{"compound": "IrO4Sn", "space_group": "Cmmm", "system": "(100)-plane biaxial strain: +1%", "method": "PBE", "calculated band gap Eg [eV]": 0.00}
{"compound": "nickel(II) sulfide", "space_group": "Fm-3m", "system": "+1% (001) biaxial strain, out-of-plane dimension fixed", "method": "r²SCAN", "density of states at the Fermi level [states/eV per atom]": 0.638, "avg. Fermi velocity vF [10⁵ m/s]": 7.014, "energy difference ΔE with respect to the unstrained lattice [meV atom⁻¹]": 2.464, "average of the two in-plane principal stresses (tension taken as positive) [GPa]": 3.353}
{"compound": "Mo3S8Zr", "space_group": "Pmm2", "system": "(010)-plane biaxial strain: -1.2%", "method": "PBE+D3(BJ)", "mean atomic volume [Å3/atom]": 17.7}
{"compound": "ordered In0.5Ga0.5AlO3", "space_group": "R3", "method": "MACE-MPA-0 (machine-learned potential)", "Voigt–Reuss–Hill shear modulus [GPa]": 94.86, "isotropic Young's modulus in the Voigt–Reuss–Hill (VRH) scheme [GPa]": 244.9, "elastic modulus C11 [GPa]": 357.0, "elastic modulus C12 [GPa]": 149.7, "elastic modulus C13 [GPa]": 108.6, "elastic modulus C33 [GPa]": 319.2}
{"compound": "C3NbTaW", "space_group": "P3m1", "system": "-1.5% axial strain in the [0001] direction", "method": "r²SCAN", "lattice constant a [Å]": 3.153, "c-axis lattice parameter [Å]": 7.563, "density ρ [g/cm^3]": 12.59, "average nearest-neighbor distance [Å]": 2.204, "distance from tungsten to the closest atom in its first coordination shell [Å]": 2.180, "longest W–neighbour distance in the first coordination sphere [Å]": 2.200}
{"compound": "AlCNa3Se", "space_group": "Ima2", "system": "(001)-plane biaxial strain: -2%", "method": "HSE06@PBE", "calculated band gap Eg [eV]": 1.27}
{"compound": "LaYTa2S8", "space_group": "Cm", "method": "r2SCAN+rVV10", "conduction-band effective mass [mₑ]": 0.37}
{"compound": "C5NbTa3Ti", "space_group": "R3m", "method": "PBEsol", "DOS within ~0.2 eV of EF [states/eV per atom]": 0.294}
{"compound": "ordered Mg0.5Cd0.5Se", "space_group": "P3m1", "system": "constrained to the MgZnSe2 lattice", "method": "mBJ", "calculated minimum direct band gap [eV]": 2.825}
{"compound": "GeScSiW", "space_group": "Pmc21", "method": "r²SCAN", "DOS within ~0.2 eV of EF [states/eV per atom]": 0.585}
{"compound": "platinum monogermanide", "space_group": "I-4m2", "method": "PBEsol+SOC", "DOS within ~0.2 eV of EF [states/eV per atom]": 0.486}
{"compound": "Ba2OTe", "space_group": "P3m1", "method": "GLLB-SC", "conduction-band effective mass [mₑ]": 0.43}